| compound | case | theory | remark | result |
|---|---|---|---|---|
| gas-phase reaction LuI3 → LuI2 + I | - | ωB97M-V//PBE0-D3(BJ) | not checked against measurements | bond dissociation enthalpy (BDE) at 298 K 358.9 kJ/mol; Gibbs energy change on reaction at 298 K and 1 bar 317 kJ/mol; Gibbs energy change on reaction at 500 K and 1 bar 287 kJ/mol; Gibbs energy change on reaction at 700 K and 1 bar 257 kJ/mol |
| SiH<sub>3</sub>Cl adsorption on Ru/Si-terminated CsCl-type RuSi(110) | - | optB88-vdW//rev-vdW-DF2 | the same calculation in rev-vdW-DF2 missed its lab check; some starts fell apart, so it may be short-lived | adsorption energy ΔE<sub>ads</sub> (exothermic negative) -1.50 eV; reaction energy to form it from the gases SiH<sub>4</sub>, HCl and H<sub>2</sub> -2.28 eV |
| HCl on an otherwise clean Ru(0001) surface | undissociated, 0.99 molecules/nm² | rev-vdW-DF2 | at best metastable, as a reacted form is lower in r2SCAN+rVV10 | shortest interfacial Cl-Ru bond, adsorbate Cl to substrate Ru 2.58 Å |
| gas-phase dissociative electron attachment e⁻ + Sn(OH)(OiPr) → Sn(OH)⁻ + OiPr | - | B2GP-PLYP-D3(BJ)//ωB97X-D3(BJ) | not checked against measurements | thermodynamic energy threshold E<sub>thr</sub> at 0 K 2.89 eV |
| amorphous SiO<sub>2</sub> with 4.1 OH/nm² | reaction O-H* + SiH3(NSi2H6) → O-SiH3* + disilazane, 10 Pa gas pressure, 1.45 nm² cell | transition-state theory on r2SCAN+rVV10 | this method missed its lab check on sticking probabilities; one patch of a glass that a learned potential made; the slab has a lower form | common logarithm of the net per-site reaction rate in s⁻¹ at 150 °C, competition from other reactions ignored -1.3; common logarithm of the net per-site reaction rate in s⁻¹ at 250 °C, competition from other reactions ignored -1.5; common logarithm of the net per-site reaction rate in s⁻¹ at 350 °C, competition from other reactions ignored -1.6; common logarithm of the net per-site reaction rate in s⁻¹ at 450 °C, competition from other reactions ignored -1.7 |
| O vacancy plus 2 F near the a-SiO<sub>2</sub>/a-InGaZnO<sub>4</sub> heterointerface, model 2 | 5.7 Å into the a-SiO<sub>2</sub> from interface 1 | HSE06 | one site in one model; shallow levels aren't counted | only stable charge state within the gap of amorphous InGaZnO<sub>4</sub> 0.00 e |
| melt-quenched amorphous InGaZnO<sub>4</sub> (quench rate 3 K/ps) | O atom (bonded to 1 In and 2 Ga; 3.20 Å from the defect) at an O vacancy (charge +2; the missing O was bonded to 3 In; nearest metals In at 1.9 Å, In at 2.3 Å, In at 2.3 Å, Ga at 3.0 Å and Ga at 3.5 Å) | HSE06 on r2SCAN geometries | such values missed their lab check; a learned potential made the glass | ¹⁷O NMR quadrupolar coupling parameter C_Q 5.39 MHz |
| aqueous conversion of [Sn(C2H3N3)(H2O)3]²⁺ (distorted seesaw, singlet, ligand bound by 1 ring N, protonated at ring N) to [Sn(C2H3N3)(H2O)2]²⁺ (trigonal pyramidal, singlet, ligand bound by 1 ring N, protonated at ring N) | balanced by liquid water; ligand, in any protonation state: 1,2,4-triazole | ωB97M-V/SMD//B3LYP-D4 with no outer waters | not checked against measurements | ΔG°(25 °C) 13.1 kJ/mol |
| elementary step Rh(CH<sub>2</sub>CHCH<sub>2</sub>)<sub>3</sub>* → Rh(CH<sub>2</sub>CHCH<sub>2</sub>)<sub>2</sub>* + CH<sub>2</sub>CHCH<sub>2</sub>* on Rh(111) at an H precoverage of 5.1 nm⁻² | in-plane cell area 1.57 nm² | harmonic transition-state theory on RPBE//rev-vdW-DF2 | only an estimate, as no saddle converged; may be too fast, as any rise to the separated fragments isn't counted; the reactant is unbound in this method, so this means little | decadic logarithm of the forward rate coefficient in s⁻¹ at 200 °C 11.9; decadic logarithm of the forward rate coefficient in s⁻¹ at 300 °C 12.1; decadic logarithm of the forward rate coefficient in s⁻¹ at 400 °C 12.3 |
| amorphous Al<sub>2</sub>O<sub>3</sub> capacitor with TiN(001) electrodes and 5.2 excess O atoms per nm² | N atom (bonded to 6 Ti at 2.10 to 2.12 Å; 4.3 Å into the electrode from the electrode's outer plane) in a stack | r²SCAN | one small model of the interface; the stack has a lower, rebuilt form | q<sub>Bader</sub>(N) in the ground state -1.85 e |
| gaseous C2HF5 | name: pentafluoroethane | CCSD(T)//ωB97X-D3(BJ) | not checked against measurements; the ion is at best metastable | adiabatic electron affinity (AEA) with a strongly stretched anion geometry -0.94 eV; negative-ion vertical detachment energy (ion considerably stretched) 2.36 eV |
| chlorine–rubidium neutral-atom pair in isolation | lowest electronic state found, relative to the separated-atom limit | scalar-relativistic PBE0 | not checked against measurements | pair interaction energy at an interatomic distance of 1.8 Å 4.657 eV; pair interaction energy at an interatomic distance of 2 Å -0.065 eV; pair interaction energy at an interatomic distance of 2.2 Å -2.534 eV |